Simulation summary

Calculations on cleavage through a sheet of V on Rh sites in the (111) plane of Rh in Fm-3m (4.0 V per nm² or 1 per 4 primitive cells of the plane, neutral cell, cut between atomic planes 2.19 Å apart) with r2SCAN+rVV10 on r2SCAN geometries (remark: the same calculation in r2SCAN missed its lab check; r2SCAN probably overstates the clean faces' magnetism) yield a change in relaxed cleavage energy per vanadium atom (energy of segregation from the crystal to the cleaved surface, negative means embrittlement) of 0.38 eV and a change in relaxed work of separation ΔW_sep/W_sep,0 relative to the pure crystal of 4.6 %.